DFT results

Task: estimate the rVV10 result for TlTeH (P-1, No. 2) ((100) biaxial strain, ε = +1.6%) (remark: doubtful; without LO-TO splitting).
Answer: top optical phonon 4201 cm-1

Task: estimate the DFT-HSE06 result for CdNiC<sub>2</sub>O<sub>6</sub> (R-3, No. 148) ((0001) biaxial strain, ε = -2%) (remark: without LO-TO splitting).
Answer: top optical phonon 1477 cm-1

Q: What does DFT-r2SCAN give for Ti<sub>3</sub>Sn (Pm-3m, No. 221) ((001) biaxial strain, ε = +1.6%) (remark: without LO-TO splitting)?
A: The top optical phonon is 263 cm-1.

Task: estimate the AM05 result for CrIn4 (Im-3m) (remark: without LO-TO splitting).
Answer: top optical phonon 269 cm-1

Task: estimate the MACE-MPA-0 (machine-learned potential) result for Hf<sub>2</sub>NSe (R3m, No. 160) (remark: without LO-TO splitting).
Answer: top optical phonon 445 cm-1

Q: What does PET-OMAD-S (machine-learned potential) give for BaCa<sub>4</sub>Cd (P4/mmm, No. 123) ((001) biaxial strain, ε = +1.5%) (remark: without LO-TO splitting)?
A: The top optical phonon is 163 cm-1.

Task: estimate the DFT-HSE06 result for Mg<sub>2</sub>SbN (R-3m, No. 166) (at the lattice parameters of Mg<sub>2</sub>BiN) (remark: without LO-TO splitting).
Answer: top optical phonon 458 cm-1

Task: estimate the SOGGA result for KNa<sub>2</sub>Au<sub>3</sub>SbP (R3m, No. 160) (remark: without LO-TO splitting).
Answer: top optical phonon 334 cm-1

Task: estimate the DFT-PBEsol result for MgPb<sub>2</sub>Ge<sub>2</sub>S<sub>5</sub> (R3m, No. 160) (at the lattice parameters of MgPb<sub>2</sub>Sn<sub>2</sub>S<sub>5</sub>) (remark: without LO-TO splitting).
Answer: top optical phonon 268 cm-1

Q: What does MEAM (force field) give for MoPd4 (I4/m) (+3% biaxial strain in the (001) plane) (remark: without LO-TO splitting)?
A: The top optical phonon is 213 cm-1.

Task: estimate the DFT-PBEsol result for HfVF<sub>6</sub> (Fm-3m, No. 225) (at the lattice parameters of HfNbF<sub>6</sub>) (remark: without LO-TO splitting).
Answer: top optical phonon 578 cm-1

Q: What does DFT-PBEsol give for BaMg<sub>2</sub>S<sub>3</sub> (Immm, No. 71) (remark: without LO-TO splitting)?
A: The top optical phonon is 344 cm-1.

Task: estimate the DFT-r2SCAN result for TaRhNi4 (F-43m) (-0.75% biaxial strain in the (001) plane) (remark: without LO-TO splitting).
Answer: top optical phonon 441 cm-1

Q: What does vdW-DF3-opt2 give for B<sub>2</sub>NP (P-4m2, No. 115) (pressure: 4 GPa) (remark: without LO-TO splitting)?
A: The top optical phonon is 918 cm-1.

Q: What does DFT-PBEsol give for CdZn<sub>2</sub>S<sub>3</sub> (Cc, No. 9) (pressure: 4 GPa) (remark: without LO-TO splitting)?
A: The top optical phonon is 356 cm-1.

Q: What does DFT-PBEsol give for Mg<sub>2</sub>AsP<sub>7</sub> (P1, No. 1) ((001) biaxial strain, ε = -2%) (remark: without LO-TO splitting)?
A: The top optical phonon is 477 cm-1.

Q: What does DFT-PBEsol give for BaCa<sub>3</sub>O<sub>4</sub> (Cmmm, No. 65) (remark: without LO-TO splitting)?
A: The top optical phonon is 489 cm-1.

Task: estimate the DFT-PBEsol result for BaZrP2O8 (P-3m1) (remark: without LO-TO splitting).
Answer: top optical phonon 1182 cm-1

Task: estimate the DFT-HSE06 result for MgCdPt<sub>2</sub>In<sub>2</sub> (P-4m2, No. 115) (remark: without LO-TO splitting).
Answer: top optical phonon 240 cm-1

Q: What does DFT-PBEsol give for hexagonal perovskite Ba<sub>5</sub>Ta<sub>4</sub>O<sub>15</sub> ((0001) biaxial strain, ε = +1%) (remark: without LO-TO splitting)?
A: The top optical phonon is 842 cm-1.

Task: estimate the rVV10 result for Ca2CuZn (R3m) (remark: without LO-TO splitting).
Answer: top optical phonon 196 cm-1

Task: estimate the r2SCAN+D3(BJ) result for AlBr2I (P-1) (at 6 GPa) (remark: without LO-TO splitting).
Answer: top optical phonon 450 cm-1

Task: estimate the DFT-r2SCAN result for LaPd2Al (R-3m) (remark: without LO-TO splitting).
Answer: top optical phonon 288 cm-1

Task: estimate the MACE-MPA-0 (machine-learned potential) result for HfRuIr<sub>6</sub> (P4/mmm, No. 123) (remark: without LO-TO splitting).
Answer: top optical phonon 166 cm-1